{"formula": "ITl", "sg": "F-43m", "xc": "revPBE", "m_e* [m0]": 0.72}
{"formula": "rock-salt CsI", "case": "-3% biaxial strain in the (001) plane", "xc": "PBE+D3(BJ)+SOC", "m_e* [m0]": 0.32, "lab value": "unstrained CsI (CsCl type, Pm-3m): electron mass = 0.42 m_e (band mass, not polaron mass)"}
{"formula": "ordered Ge₀.₃₁₂₅Si₀.₆₈₇₅", "sg": "Pm", "case": "+0.5% biaxial strain in the (001) plane", "xc": "DFT-PBE", "m_e* [m0]": 0.27}
{"formula": "In2GaAlO6", "sg": "R3", "case": "+3% biaxial strain in the (0001) plane", "xc": "r2SCAN+D4", "m_e* [m0]": 0.24}